crystal; space group; system; functional; remark; formation enthalpy [eV]
Mo2SSeTe2; Cm; neutral Te vacancy (site 1 of 4), 24-atom cell, from the pure elements; r2SCAN meta-GGA; doubtful: it includes the strain energy of another functional's geometry; 2.69